Sr2BeSi2O7 in P-421m by PBE0 → bandgap calculated with the PBE0 hybrid functional 7.55 eV